First-principles data

ordered MgTe$_{0.75}$Se$_{0.25}$ (Amm2) / RS-DDH / calculated smallest valence-to-conduction band gap at the same k-point: 3.232 eV
BeZn$_{2}$Se$_{3}$ (P3m1), 1 GPa / QSGW / calculated smallest valence-to-conduction band gap at the same k-point: 3.948 eV
In$_{2}$Al$_{4}$P$_{5}$As (P3m1), same cell size and shape as Ga$_{2}$Al$_{4}$P$_{5}$As / DFT-PBEsol / calculated smallest valence-to-conduction band gap at the same k-point: 1.950 eV
NaSnP (P6$_{3}$mc) / DFT (LDA) / calculated smallest valence-to-conduction band gap at the same k-point: 0.985 eV